Task: estimate the r2SCAN meta-GGA result for an O atom (bonded to 4 In; 3.20 Å from the defect) at an O vacancy holding one H (charge +1; as H on metal; the missing O was bonded to 4 In; nearest metals In at 1.9 Å, In at 2.2 Å, In at 2.3 Å, In at 2.5 Å and In at 3.7 Å) in amorphous In2O3 (remark: such values missed their lab check; a learned potential made the glass).
Answer: nuclear quadrupole coupling constant C_Q of ¹⁷O -2.05 MHz and quadrupolar asymmetry parameter η_Q 0.59

Q: What does r2SCAN meta-GGA give for an O atom (bonded to 1 Ga and 2 Zn; 3.23 Å from the defect) at interstitial H (charge -1; as a hydroxyl; nearest metals Zn at 2.3 Å, Ga at 2.3 Å, Ga at 2.5 Å, Ga at 2.6 Å and Zn at 2.9 Å) in amorphous InGaZnO4 (remark: such values missed their lab check; a learned potential made the glass; it may ionize in a larger cell; metals trap two of the electrons, and in HSE06 such forms are almost never as stable as charge +1)?
A: The nuclear quadrupole coupling constant C_Q of ¹⁷O is 4.41 MHz and the quadrupolar asymmetry parameter η_Q is 0.45.